{"formula": "Na3LiH8N4", "sg": "C2, No. 5", "xc": "PBEsol", "average distance between Na and its 10 nearest neighbours [angstrom]": 2.593, "average distance between Li and its 10 nearest neighbours [angstrom]": 2.308}